Calculated properties

a-InGaZnO₄ obtained at a quenching rate of 270 K ps⁻¹, Ga atom (bonded to 4 O at 1.82 to 1.91 Å), pristine, quenched model 6
functional: r2SCAN with semicore states
remark: such values missed their lab check; a learned potential made the glass
quadrupole interaction constant C_Q of the ⁷¹Ga nucleus: -27.1 MHz